Calculated properties

Crystal	Case	Theory	Formation energy of a neutral Zn vacancy including the random phase approximation correction [eV]
zinc telluride (ZnTe)	neutral zinc monovacancy	r2SCAN with the RPA's correction	2.98